DFT results

HSEsol+SOC run on Al4 Hg3 In1 Zn4 (I4mm) (remark: doubtful: it includes the strain energy of another functional's geometry) finished: energy of mixing from ZnInAl and ZnHgAl in the P4/nmm structure = 6.446 meV/atom
DFT (r2SCAN) run on Zn4In3HgAl4 (I4mm) finished: energy of mixing from ZnInAl and ZnHgAl in the P4/nmm structure = 0.997 meV/atom
r²SCAN+D3(BJ) run on Zn2InHgAl2 (P4mm) finished: energy of mixing from ZnInAl and ZnHgAl in the P4/nmm structure = 1.757 meV/atom